Computed values

formula & space group & method & formation energy from the elements [eV per atom] \\
\hline
Ag$_3$TlBr$_2$Cl$_6$ & C2/m & r2SCAN+rVV10 & -0.6 \\
Cr$_2$YNa$_3$S$_6$ & C2/m & DFT-r2SCAN & -1.5 \\
Ir$_2$BaSi$_2$ & P2$_1$/c & DFT-r2SCAN & -1.0 \\
AlNb$_4$Sb$_2$ & I4/mcm & DFT-r2SCAN & -0.4 \\